First-principles data

* YCr2AlO6 in R3: PBEsol+U net moment 0.60 μB per atom
* intermetallic CoNi2Cu3Al6 in Pm, No. 6, +4.5% (001) biaxial strain: DFT-PBEsol net moment 0.00 μB per atom